Calculated properties

With r2SCAN+U+rVV10, we obtain for MoSiO2(PO4) (space group P21/c) a density of 3.89 g/cm³ and an energy above competing phases of 56 meV/atom.
Calculations on BeGeSi2As2 (space group Cmc21, No. 36) with DFT (r2SCAN) yield a net magnetic moment of 0.0 μB/atom.
With r2SCAN+rVV10, we obtain for Mo9S2 (space group I4/mmm, No. 139) a theoretical band gap of a free layer of 0.00 eV.
Calculations on BiFeS3 (space group Pcca) with hybrid DFT (HSE06) yield a theoretical least direct gap of 1.69 eV and a theoretical band gap with spin-orbit coupling of 1.57 eV.